[r2SCAN+U] Hg2FeWO6 (Imm2): mean atomic volume = 13.8 Å³ per atom
[r2SCAN+U] MnZrF6 (P63/mmc): magnetic moment = 0.00 μ_B/atom